DFT results

r2SCAN meta-GGA predicts that PtRh5Ni2 in I4/mmm has a per-atom electron population of the occupied Ni(3d) states of 8.7, an occupied Ni 3d band centre relative to E_F of -2.25 eV, a per-atom electron population of the occupied Rh(4d) states of 8.2, an occupied Rh 4d band centre relative to E_F of -2.96 eV, a per-atom electron population of the occupied Pt(5d) states of 8.9 and an occupied Pt 5d band centre relative to E_F of -4.10 eV.
r2SCAN+U predicts that FeLiHP2O7 in P-1 has a per-atom electron population of the occupied Fe(3d) states of 6.2, a Fe 3d-band center vs. VBM (occupied states) of -3.16 eV, a per-atom electron population of the occupied H(1s) states of 0.3, a H 1s-band center vs. VBM (occupied states) of -9.25 eV, a per-atom electron population of the occupied P(3p) states of 1.0 and a P 3p-band center vs. VBM (occupied states) of -7.05 eV.
r2SCAN+rVV10 predicts that C6H10NO5P in P-1 has a per-atom electron population of the occupied O(2p) states of 5.0, an O 2p-band center vs. VBM (occupied states) of -2.69 eV, a per-atom electron population of the occupied N(2p) states of 3.5 and a N 2p-band center vs. VBM (occupied states) of -6.19 eV.
r2SCAN+U gives AlFeAg2O4 in P-3m1 a per-atom electron population of the occupied Ag(4d) states of 9.7, an Ag 4d-band center vs. VBM (occupied states) of -3.36 eV, a per-atom electron population of the occupied Fe(3d) states of 5.6, a Fe 3d-band center vs. VBM (occupied states) of -6.10 eV, a per-atom electron population of the occupied Al(3p) states of 0.7 and an Al 3p-band center vs. VBM (occupied states) of -4.72 eV.
r2SCAN meta-GGA gives RhIrZnIn in F-43m a per-atom electron population of the occupied In(5s) states of 1.2, an occupied In 5s band centre relative to E_F of -6.74 eV, a per-atom electron population of the occupied In(5p) states of 2.3 and an occupied In 5p band centre relative to E_F of -4.02 eV.
r2SCAN meta-GGA predicts that AlAgLaCa in F-43m has a per-atom electron population of the occupied La(5d) states of 2.5, an occupied La 5d band centre relative to E_F of -1.68 eV, a per-atom electron population of the occupied La(4f) states of 0.1, an occupied La 4f band centre relative to E_F of -1.14 eV, a per-atom electron population of the occupied Ag(4d) states of 9.8 and an occupied Ag 4d band centre relative to E_F of -4.76 eV.
r2SCAN meta-GGA predicts that GaLiNa2P2 in Cmce has a per-atom electron population of the occupied Ga(4s) states of 1.0, a Ga 4s-band center vs. VBM (occupied states) of -7.12 eV, a per-atom electron population of the occupied Ga(4p) states of 2.0, a per-atom electron population of the occupied P(3p) states of 4.3 and a P 3p-band center vs. VBM (occupied states) of -1.94 eV.
r2SCAN meta-GGA gives PdMnAs in P-62m a per-atom electron population of the occupied As(4p) states of 4.0 and an occupied As 4p band centre relative to E_F of -4.49 eV.
r2SCAN meta-GGA gives BiNbNiSe3 in P21/m a per-atom electron population of the occupied Nb(4d) states of 4.1, an occupied Nb 4d band centre relative to E_F of -3.23 eV, a per-atom electron population of the occupied Se(4p) states of 4.4 and an occupied Se 4p band centre relative to E_F of -3.67 eV.
r2SCAN+rVV10 gives La5PS4 in I4/mmm a per-atom electron population of the occupied La(5d) states of 2.0, a per-atom electron population of the occupied La(4f) states of 0.2, an occupied La 4f band centre relative to E_F of -2.43 eV, a per-atom electron population of the occupied P(3p) states of 3.7, an occupied P 3p band centre relative to E_F of -2.63 eV and a per-atom electron population of the occupied S(3p) states of 4.5.
r2SCAN+rVV10 gives MnBaC in P4/nmm a per-atom electron population of the occupied Ba(5p) states of 6.0, an occupied Ba 5p band centre relative to E_F of -14.32 eV, a per-atom electron population of the occupied Mn(3d) states of 5.7, an occupied Mn 3d band centre relative to E_F of -2.97 eV, a per-atom electron population of the occupied C(2p) states of 3.6 and an occupied C 2p band centre relative to E_F of -3.99 eV.
r2SCAN+rVV10 gives C2H8Co2O8P2 in P21/c a per-atom electron population of the occupied P(3p) states of 1.2, a P 3p-band center vs. VBM (occupied states) of -6.70 eV, a per-atom electron population of the occupied O(2p) states of 5.1 and an O 2p-band center vs. VBM (occupied states) of -5.05 eV.
r2SCAN meta-GGA predicts that ScMn3Pt12 in P4/mmm has a per-atom electron population of the occupied Sc(3d) states of 1.9, an occupied Sc 3d band centre relative to E_F of -3.18 eV, a per-atom electron population of the occupied Mn(3d) states of 5.5, an occupied Mn 3d band centre relative to E_F of -2.86 eV, a per-atom electron population of the occupied Pt(5d) states of 9.0 and an occupied Pt 5d band centre relative to E_F of -3.45 eV.
r2SCAN+U gives K3Cu2ZnF9 in C2 a per-atom electron population of the occupied K(3p) states of 6.0, a K 3p-band center vs. VBM (occupied states) of -10.94 eV, a per-atom electron population of the occupied Cu(3d) states of 9.1, a Cu 3d-band center vs. VBM (occupied states) of -3.07 eV, a per-atom electron population of the occupied Zn(3d) states of 9.9 and a Zn 3d-band center vs. VBM (occupied states) of -3.59 eV.
r2SCAN+rVV10 gives C9H8ClCoN3O3 in Cc a per-atom electron population of the occupied N(2p) states of 3.2, a N 2p-band center vs. VBM (occupied states) of -5.83 eV, a per-atom electron population of the occupied H(1s) states of 0.5, a H 1s-band center vs. VBM (occupied states) of -7.35 eV, a per-atom electron population of the occupied Cl(3p) states of 5.7 and a Cl 3p-band center vs. VBM (occupied states) of -2.51 eV.
r2SCAN+rVV10 gives PbS3 in P21/m a per-atom electron population of the occupied Pb(6s) states of 1.9, a Pb 6s-band center vs. VBM (occupied states) of -7.15 eV, a per-atom electron population of the occupied Pb(6p) states of 1.7, a per-atom electron population of the occupied S(3p) states of 4.2 and a S 3p-band center vs. VBM (occupied states) of -3.53 eV.
r2SCAN meta-GGA predicts that V3CrGa2N2 in P3m1 has a per-atom electron population of the occupied Ga(4p) states of 2.3, an occupied Ga 4p band centre relative to E_F of -3.78 eV, a per-atom electron population of the occupied N(2p) states of 4.1 and an occupied N 2p band centre relative to E_F of -6.17 eV.
r2SCAN meta-GGA gives Sr10O25P6 in P3 a per-atom electron population of the occupied P(3p) states of 1.0, a P 3p-band center vs. VBM (occupied states) of -6.10 eV, a per-atom electron population of the occupied O(2p) states of 5.1 and an O 2p-band center vs. VBM (occupied states) of -3.68 eV.
r2SCAN+rVV10 gives Ba2SbCl in Pnma a per-atom electron population of the occupied Cl(3p) states of 5.8 and a Cl 3p-band center vs. VBM (occupied states) of -5.28 eV.
r2SCAN+U+rVV10 gives TlMo2O2Cl7 in P-1 a per-atom electron population of the occupied Tl(6s) states of 2.0, a Tl 6s-band center vs. VBM (occupied states) of -2.91 eV, a per-atom electron population of the occupied Tl(6p) states of 0.5, a Tl 6p-band center vs. VBM (occupied states) of -2.46 eV, a per-atom electron population of the occupied Mo(4d) states of 3.8 and a Mo 4d-band center vs. VBM (occupied states) of -4.03 eV.
r2SCAN meta-GGA gives Fe21Mo2B6 in Fm-3m a per-atom electron population of the occupied Mo(4d) states of 5.3, an occupied Mo 4d band centre relative to E_F of -3.16 eV, a per-atom electron population of the occupied Fe(3d) states of 6.7, an occupied Fe 3d band centre relative to E_F of -2.81 eV, a per-atom electron population of the occupied B(2p) states of 2.9 and an occupied B 2p band centre relative to E_F of -4.41 eV.
r2SCAN+rVV10 predicts that Tl4Bi3SbSe8 in R-3m has a per-atom electron population of the occupied Tl(6s) states of 1.9, a Tl 6s-band center vs. VBM (occupied states) of -5.10 eV, a per-atom electron population of the occupied Tl(6p) states of 1.0, a per-atom electron population of the occupied Bi(6s) states of 2.0, a Bi 6s-band center vs. VBM (occupied states) of -10.76 eV and a per-atom electron population of the occupied Bi(6p) states of 2.3.
r2SCAN meta-GGA gives NiAs-type PtSn in P63/mmc a per-atom electron population of the occupied Pt(5d) states of 9.0, an occupied Pt 5d band centre relative to E_F of -3.83 eV, a per-atom electron population of the occupied Sn(5s) states of 1.5, an occupied Sn 5s band centre relative to E_F of -7.73 eV, a per-atom electron population of the occupied Sn(5p) states of 2.5 and an occupied Sn 5p band centre relative to E_F of -3.85 eV.
r2SCAN+rVV10 gives BiMgLa2 in P4/mmm a per-atom electron population of the occupied Bi(6p) states of 3.7 and an occupied Bi 6p band centre relative to E_F of -2.48 eV.